DFT results

Crystal; System; Theory; Remark; Free-surface segregation energy from its most stable form, off the lattice sites beside an empty Si site, in bulk NiSi2 (negative if bound) (solute on the TiN fracture surface) [eV]
C substituting for Si at the metastable form of the coincidence interface of Si-terminated NiSi2(111) with N-terminated TiN(111); 0.88 nm² of interface per solute atom, surface cell ratio 7:12, relative rotation 10.9°, residual TiN strain -2.8% / -2.8%; r²SCAN; "not checked against measurements; an idealized interface, with no sites tried inside the TiN; the clean interface may be only metastable; the conductor would break within itself first; the fracture surfaces are metastable"; -3.43